We ran hybrid DFT (HSE06) on the (11-20) surface of C4MoNbTi2 (R-3m, rhombohedral) (6.1 Å film) and found that its E_vac − E_F is 4.0 eV.
We ran DFT (r2SCAN) on the (100) surface of CuHfSi2 (P4/nmm, tetragonal) (3.7 Å film) and found that its E_vac − E_F is 4.0 eV.